First-principles data

compound & space group & theory & result \\
\hline
Ti$_{3}$AlSi$_{2}$ & P6$_{3}$/mmc & PBE & mass density 3.621 g/cc; average nearest-neighbor distance ⟨d$_{NN}$⟩ 2.546 Å; a 3.474 Å; lattice parameter c 19.90 Å; ⟨d⟩ from the Si site to its 6 NNs 2.507 Å \\
BeZn$_{4}$S$_{5}$ & I-4m2 & PBE & mass density 3.785 g/cc; average nearest-neighbor distance ⟨d$_{NN}$⟩ 2.292 Å; a 3.752 Å; lattice parameter c 26.85 Å; ⟨d⟩ from the S site to its 4 NNs 2.309 Å \\